Computed values

formula & case & theory & remark & theoretical zone-center band gap of the bare supercell before adding the molecule [eV] \\
\hline
a-Hf$_{2}$Si$_{2}$O$_{5}$N$_{2}$ & reaction Si-O + HCl → Si-Cl + H-O of one molecule with one Si-O bond, at one 1.62 Å bond picked as typical, with the attacked Si bonded to 4 O, and the leaving O to 1 Si and 2 Hf at angles of 125° and 126° to the bond & PBE0-D3(BJ) on r²SCAN+rVV10 geometries & a learned potential made the glass & 5.32 \\